{"formula": "corundum (aluminum(III) oxide)", "case": "F(O)–Ge(Al) center, charge -1, spin 1/2, about C1 symmetry", "xc": "PBEsol on HSE06 geometries", "remark": "this charge is never the stable one", "total spin population on the Al atoms [electrons]": 0.08, "total spin population on the F atoms [electrons]": 0.02, "total spin population on the Ge atoms [electrons]": 0.52, "total spin population on the O atoms [electrons]": 0.38}